DFT results

At the HSE06 on r²SCAN geometries level, an O atom (bonded to 2 In and 1 Zn at 1.96 to 2.06 Å) in amorphous InGaZnO4 of low density (5.53 g/cm³) (defect-free, quenched sample 6) (remark: such values missed their lab check; a learned potential made the glass) shows a NQCC C_Q for ¹⁷O of 5.63 MHz.